Formula	Space group	Case	Theory	Remark	Result
TaPO5	C2/c	-	hybrid DFT (HSE06)	-	computed energy band gap 5.19 eV
Sr2CdWO6	Imm2	-	r2SCAN+D3(BJ)-ATM	doubtful	electron effective mass m* 2.14 mₑ
Mo₆SbSe₈	No. 148	-	PW91	-	D(E) averaged from about 0.4 eV below to about 0.4 eV above EF 0.404 states/eV per atom
ZrNbNO3	P21	-	DFT (PBEsol)	-	E_f -2.69 eV atom⁻¹
CeC	Fm-3m	on the lattice of CeN	DFT (PBEsol)	without LO-TO splitting	maximum zone-center phonon frequency (no LO-TO splitting) 217 1/cm
VTi₂ZrSi₄	No. 25	4 GPa	DFT (PBEsol)	-	cell volume per atom 14.6 Å^3/atom
ordered MoS₀.₅SeTe₀.₅	No. 156	+1.5% biaxial strain in (0001), no Poisson relaxation	DFT (PBEsol)	-	mh* (harmonic average over directions) 0.910 mₑ
CaCdF4	P4/mmm	on the lattice of CaMgF4	GW (G0W0@PBE)	-	computed energy band gap 7.55 eV
ordered In₀.₂₅Ga₀.₇₅Se	No. 156	-	PBE+D3(BJ)	-	computed energy band gap 0.56 eV
TaW₂VO₈	No. 35	-	DFT (PBEsol)	-	D(E) averaged from about 0.4 eV below to about 0.4 eV above EF 0.409 states/eV per atom
europium(II) sulfide	No. 225	-	DFT (PBEsol)	doubtful	D(E) averaged from about 0.2 eV below to about 0.2 eV above EF 0.804 states/eV per atom; spin polarization ratio near the Fermi energy 81.65 %
TlCuO₂	No. 194	12 GPa	SevenNet-0 (machine-learned potential)	-	cell volume per atom 14.2 Å^3/atom
AgSrSCl	No. 129	-	LAK	-	electron effective mass m* 0.36 mₑ
SnTiBa₂O₆	No. 123	-	SCAN	-	mh* (harmonic average over directions) 1.159 mₑ
In2TeSe	R3m	-3% biaxial strain in the (0001) plane	PBE0@PBE	-	computed energy band gap 1.61 eV
PdSeS	No. 29	-	rev-vdW-DF2	-	cell volume per atom 20.2 Å^3/atom